Simulation summary

formula & system & functional & remark & result \\
\hline
substrate-free HfO2 film with a thickness of 6 cation layers, cut parallel to the (101) plane of the polar Pca21 crystal & polar axis c, with 1 × (F⁻ added on the positive face and O replaced by F on the negative face) per 36 Å² cell & r2SCAN+rVV10 & not checked against measurements & mean bond length of F bound to 1 cation (at the polarization's negative face) 1.91 Å; mean Bader charge of F bound to 1 cation (at the polarization's negative face) -0.70 e; average bond length of 3-fold coordinated O at the negative polar surface 2.11 Å; mean net atomic charge from Bader analysis for oxygen bonded to 3 cations on the face at the negative end of the polarisation -1.31 e \\
aqueous oxidation of the Si-Si bond of Si(OH)3-SiH2BH3⁻ (a cluster model of boron-doped silicon) by H2O2 & 3 further explicit waters, etchant at 1 mol/L, multistep oxidation & ωB97M-V/C-PCM//B3LYP-D4 & this method missed its lab check; a lower path may exist & ΔG‡(25 °C, largest rise from reactants or any earlier minimum) 130.4 kJ/mol; log10 of the per-bond transition state theory rate in s⁻¹ at 25 °C in 1 M etchant -10.1 \\